Computed values

crystal; symmetry; case; method; remark; result
reaction intermediate (HfF4 + SiCl2 → Hf(SiCl2F)F3, insertion, gas phase); -; singlet, both breaking and forming bonds present; ωB97M-V//ωB97X-D3(BJ); not checked against measurements; ΔH(298 K) relative to separated reactants -103.1 kJ/mol
adsorbate-free Rh (111) facet; -; C atom (bonded to 3 H, and to Rh of the surface) of intact adsorbed AlMe2Cl, at a coverage of 1.01/nm²; RPBE ΔSCF on r2SCAN+rVV10 geometries; "its lab check passed, but had no case like this; partly dissociated, with a bond stretched by over 18%; at best metastable, as a reacted form is lower"; C 1s core-electron binding energy (CEBE) from EF on a scale anchored to one measured line 283.60 eV
the aqueous cleavage of the Si-N bond of SiF3-N(SiH3)2 (a cluster model of silicon nitride) by water (helped by NH4⁺); -; 3 further explicit waters, etchant at 1 mol/L, an alternative to the lowest path found, associative path; LC-ωPBE-D3(BJ)/SMD//B3LYP-D4; "this method missed its lab check; ωB97M-V's Si-N barriers are far below those from measured etch rates"; ΔG‡ at 25 °C (maximum rise in G from the reactants or any prior minimum) 42.0 kJ/mol
Al; Fm-3m; under a constant hydrostatic pressure of 8 GPa, in tension along [100], other stresses relaxed, stress and strain counted from the hydrostatic state; RPBE; "not checked against measurements; in r2SCAN an instability sets in before the peak"; "tensile σ_ideal (first true-stress peak) 19.7 GPa; nominal tensile strain at the stress maximum 40 %"